First-principles data

the aqueous cleavage of the Ge-H bond of GeH(GeH3)2-H (a cluster model of germanium) by two HF (3 further explicit waters, etchant at 1 mol/L, its parts already together, direct path with no adduct) was studied in ωB97M-V/SMD//B3LYP-D4 (remark: this method missed its lab check; ωB97M-V's barriers for Ge and SiGe are far above those from measured etch rates), where its largest free energy barrier at 25 °C measured from the reactants or any preceding minimum equals 139.1 kJ/mol and its log₁₀(k_TST/s⁻¹) per bond (25 °C, [preassociated etchant] = 1 M) equals -11.6.
Within RPBE, a threefold-coordinated As atom (two Ga neighbors, one Al neighbor, one dangling bond) near the Al₂O₃/As-terminated GaAs(001) interface (1.0 Å into the GaAs from interface 2, the lower As-terminated (001) face of GaAs against Al2O3, total charge 0, reaction: among the atoms of As• + HF, a step that breaks As-H and Al-F and forms As-H and Al-F) (remark: one path at one site in one model; an end point may not be fully relaxed; not checked against measurements) is found to have an energy of the initial state relative to the neutral passivated site alone and a free H atom of -2.64 eV and an energy of the final state relative to the neutral passivated site alone and a free H atom of -1.61 eV.
Within transition-state theory on r2SCAN-D4//PBE0-D3(BJ), the gas-phase reaction AsH2(OMe) → AsH + MeOH (remark: not checked against measurements; the products need a change of spin) is found to have a base-10 logarithm of the high-pressure limiting rate constant (in s⁻¹) at 200 °C of -8.8, a base-10 logarithm of the high-pressure limiting rate constant (in s⁻¹) at 300 °C of -4.9 and a base-10 logarithm of the high-pressure limiting rate constant (in s⁻¹) at 400 °C of -2.1.
Within rev-vdW-DF2//r2SCAN+rVV10, the reaction Ru(dmbd)(CO)3 → Ru(dmbd)(CO)2* + CO* (dissociative adsorption; dmbd = 2,3-dimethylbutadiene) on TiN(100) clean surface (1.16 nm² cell) (remark: not checked against measurements; a further reaction gives a lower product) is found to have an E_rxn (product vs. separated reactants) of -0.73 eV.